DFT results

Crystal, Symmetry, Theory, Remark, ΔE_mix vs. R3 In₂LuAlS₆ and R3 In₂LuAlSe₆ [meV per atom]
triclinic AlLuIn₂Se₄S₂, #1, DFT (LDA), doubtful: it includes the strain energy of another functional's geometry, 7.635